- non-crystalline SiCN hydrogenated to 39 at.% H (cell formula Si₃₆N₂₂C₂₈H₅₄), one Cl2 molecule, guest in the most stable position of one cell, its centre 2.8 Å from the nearest atom of the empty glass, nearest guest–host pair Cl–N at 2.21 Å: r2SCAN on r2SCAN+rVV10 geometries (remark: not checked against measurements; the glass is a bond-switching model; for the intact gas, which may also react with the glass; the gas is partly an ion, which semilocal DFT favours) E_sol (vs. free gas, < 0 if bound) -0.56 eV
- MoSi₂ [I4/mmm, No. 139], Ni in an interstitial position: optB86b-vdW on r2SCAN geometries (remark: not checked against measurements; may not be converged with the cell's size) Ni defect formation energy (reference: elemental bulk Ni) 1.56 eV
- Si₂₇C₁₈O₄₅H₅₄ supercell representing low-k OSG (SiCOH) with 2 terminal methyls per 3 Si, one CH4 molecule, lowest-energy site in one cell, centered 1.04 Å from the nearest atom of the pristine glass, shortest H–H contact 2.46 Å: PBE0-D3(BJ) on r2SCAN+rVV10 geometries (remark: not checked against measurements; the glass is a bond-switching model) E_sol (vs. free gas, < 0 if bound) -0.25 eV
- TaN [P6̄2m, No. 189], F bound to the N vacancy, vacancy creation plus F insertion beside 5 Ta, HF dissociating to supply F and give off H₂, removed N at the pure element's chemical potential: RPBE on rescaled r2SCAN geometries (remark: not checked against measurements) solution energy without ZPE correction 4.95 eV, solution energy including r2SCAN zero-point energy 4.89 eV
- low-density amorphous SiO₂, one triplet O2 molecule, lowest-energy site in one cell, centered 3.15 Å from the nearest atom of the pristine glass, shortest O–O contact 3.11 Å: PBE0-D3(BJ) on r2SCAN+rVV10 geometries (remark: not checked against measurements; the glass is a bond-switching model; the search can miss sites where the gas takes an electron or reacts) E_sol (vs. free gas, < 0 if bound) -0.23 eV
- MoN [Pnma], interstitial Ti: RPBE on r2SCAN geometries (remark: not checked against measurements; the perfect host can distort, which makes this less sure) Ti defect formation energy (reference: elemental bulk Ti) 5.23 eV
- a-SiC:H with 42 at.% H (modeled as Si₄₀C₄₄H₆₀), one He atom, guest in the most stable position of one cell, its centre 2.12 Å from the nearest atom of the empty glass, nearest guest–host pair He–H at 2.13 Å: r2SCAN+rVV10 (remark: not checked against measurements; the glass is a bond-switching model) E_sol (vs. free gas, < 0 if bound) 0.03 eV, solution-energy zero-point correction ΔE_ZPE 0.03 eV
- amorphous phase of TiO₂, one Ar atom, guest in the most stable position of one cell, its centre 2.5 Å from the nearest atom of the empty glass, nearest guest–host pair Ar–O at 2.78 Å: r2SCAN on r2SCAN+rVV10 geometries (remark: not checked against measurements; a learned potential made the glass) E_sol (vs. free gas, < 0 if bound) 0.70 eV
- Zr [P6₃/mmc, No. 194], Ni in an interstitial position: PBEsol on r2SCAN geometries (remark: not checked against measurements) Ni defect formation energy (reference: elemental bulk Ni) 0.66 eV
- TiSi₂ [Fddd, No. 70], Li in an interstitial position: optB86b-vdW on r2SCAN geometries (remark: not checked against measurements) Li defect formation energy (reference: elemental bulk Li) 2.33 eV
- NiSi [Pnma, No. 62], Cl bound to the Si vacancy, Cl adjacent to 6 Ni, relative to the defect-free crystal and gas-phase Cl₂, pure Si as reservoir for the removed Si: PBEsol on rescaled r2SCAN geometries (remark: not checked against measurements) solution energy without ZPE correction 2.58 eV, solution energy including r2SCAN zero-point energy 2.60 eV
- WSi₂ [I4/mmm, No. 139], Li substituting for Si: r2SCAN (remark: not checked against measurements; may not be converged with the cell's size) Li impurity formation energy, referenced to bulk Li and bulk Si 0.69 eV
- Tl dissolved interstitially in amorphous silicon nitride SiN:H with 20% H, charge state +3, EF at midgap, averaged over the lowest-energy site of each cell: DD-PBE0 on r2SCAN geometries (remark: not checked against measurements; the glass is a bond-switching model; the guest binds to a flaw of the glass in some cells) solution energy with a gas-phase Tl atom as reference 1.91 eV
- V [Im-3m], interstitial H, most stable site, H next to 4 V, H taken from H2 gas: r2SCAN (remark: run without spin, though r2SCAN would give the crystal moments) solution energy without ZPE correction -0.46 eV, zero-point-corrected energy of solution ΔE_sol -0.35 eV
- extra Co atom in borosilicate glass with four B to 15 Si, charge state +1, EF at midgap, averaged over the lowest-energy site of each cell: r2SCAN+rVV10 on r2SCAN geometries (remark: not checked against measurements; the glass is a bond-switching model) formation energy in the Co-rich limit (bulk Co reference) 2.60 eV, solution energy with a gas-phase Co atom as reference -2.29 eV
- added indium atom in amorphous SiO₂ of low density, net charge 0, mean of per-cell minimum-energy sites: HSE06 on r2SCAN geometries (remark: not checked against measurements; the glass is a bond-switching model) solution energy with a gas-phase In atom as reference -0.07 eV
- an extra Cd atom in hydrogenated amorphous silicon carbonitride (SiCN:H) with 39% H, charge +2, Fermi level at mid-gap, mean over cells' lowest sites: HSE06 on r2SCAN geometries (remark: not checked against measurements; the glass is a bond-switching model; the glass settled further in some cells) solution energy with a gas-phase Cd atom as reference 2.45 eV
- TaC [Fm3̄m, No. 225], Cl in an interstitial position, most stable site, Cl takes a site of C and pushes that atom out, Cl next to 6 C and 6 Ta, host C displaced off the lattice sites, Cl taken from Cl2 gas: PBEsol on rescaled r2SCAN geometries (remark: not checked against measurements; the small cell strains the interstitial, raising its energy) solution energy without ZPE correction 8.23 eV, solution energy including r2SCAN zero-point energy 8.27 eV
- Re [P6₃/mmc, No. 194], bound vacancy–hydrogen pair, H coordination: 3 Re, incl. E_f(vacancy), H source: H₂ gas: RPBE on rescaled r2SCAN geometries (remark: not checked against measurements) solution energy without ZPE correction 2.97 eV, solution energy including r2SCAN zero-point energy 3.04 eV
- Rh [Fm-3m], interstitial Ar, most stable site, Ar next to 4 Rh, Ar taken from Ar gas: RPBE on rescaled r2SCAN geometries (remark: not checked against measurements; the small cell strains the interstitial, raising its energy) solution energy without ZPE correction 12.30 eV, solution energy including r2SCAN zero-point energy 12.37 eV
- W₂C [P3̄1m, No. 162], Al substituting for W: PBEsol on r2SCAN geometries (remark: not checked against measurements) Al impurity formation energy, referenced to bulk Al and bulk W 0.26 eV
- amorphous ZrSiO4, one He atom, at one cell's lowest site, centred 2.86 Å from the nearest atom of the undisturbed glass, closest contact He to O 2.87 Å: PBE0-D3(BJ) on r2SCAN+rVV10 geometries (remark: not checked against measurements; a learned potential made the glass) E_sol (vs. free gas, < 0 if bound) -0.04 eV
- additional copper atom in the amorphous Al₃O₃N matrix, charge state -1, EF at midgap, averaged over the lowest-energy site of each cell: HSE06 on r2SCAN geometries (remark: not checked against measurements; a learned potential made the glass) solution energy with a gas-phase Cu atom as reference 0.61 eV
- NiAl [Pm3̄m, No. 221], Br bound to the Ni vacancy, Br neighboring 8 Al and 6 Ni, vacancy creation included, reference states: Br₂(g) for added Br, elemental nickel for removed Ni: r2SCAN+rVV10 on rescaled r2SCAN geometries (remark: not checked against measurements) solution energy without ZPE correction 4.84 eV, solution energy including r2SCAN zero-point energy 4.85 eV
- Ti₂N [P4₂/mnm, No. 136], Co substituting for N: RPBE on r2SCAN geometries (remark: not checked against measurements) defect formation energy of dissolved Co, chemical potentials set by bulk Co and N₂ 5.32 eV
- a-Si:H with 10 at.% H (H₁₂Si₁₀₈ model), one HF molecule, lowest-energy site in one cell, centered 2.31 Å from the nearest atom of the pristine glass, shortest H–H contact 1.51 Å: r2SCAN+rVV10 (remark: not checked against measurements; a learned potential made the glass; for the intact gas, which may also react with the glass) E_sol (vs. free gas, < 0 if bound) -0.37 eV, solution-energy zero-point correction ΔE_ZPE 0.04 eV
- interstitially incorporated V in amorphous SiO₂, net charge 0, mean of per-cell minimum-energy sites: HSE06 on r2SCAN geometries (remark: not checked against measurements; a learned potential made the glass) solution energy with a gas-phase V atom as reference -1.71 eV
- extra Sr atom in organosilicate glass (SiCOH) with CH₂ as a quarter of its bridges, net charge 0, mean of per-cell minimum-energy sites: HSE06 on r2SCAN geometries (remark: not checked against measurements; the glass is a bond-switching model) solution energy with a gas-phase Sr atom as reference -1.25 eV
- additional tantalum atom in the amorphous Ta₅₀N₃₂O₁₈ matrix, starting positions at the largest voids, after relaxation, mean over sites: PBEsol on r2SCAN geometries (remark: not checked against measurements; a learned potential made the glass) formation energy in the Ta-rich limit (bulk Ta reference) -0.40 eV
- amorphous Al2SiO5, one N2 molecule, at one cell's lowest site, centred 2.49 Å from the nearest atom of the undisturbed glass, closest contact N to O 2.60 Å: PBE0-D3(BJ) on r2SCAN+rVV10 geometries (remark: not checked against measurements; a learned potential made the glass; bonds of the glass change; counted from a lower form of the glass) E_sol (vs. free gas, < 0 if bound) 0.60 eV
- H-free amorphous silicon oxycarbide with 9 at.% C (Si₄₂C₁₀O₆₄ model), one H2 molecule, at one cell's lowest site, centred 3 Å from the nearest atom of the undisturbed glass, closest contacts H to O 2.71 Å and H to O 2.80 Å: r2SCAN+rVV10 (remark: not checked against measurements; the glass is a bond-switching model) E_sol (vs. free gas, < 0 if bound) -0.14 eV, solution-energy zero-point correction ΔE_ZPE 0.06 eV
- TiB₂ [P6/mmm, No. 191], Si substituting for Ti: r2SCAN (remark: not checked against measurements; may not be converged with the cell's size) Si impurity formation energy, referenced to bulk Si and bulk Ti 6.37 eV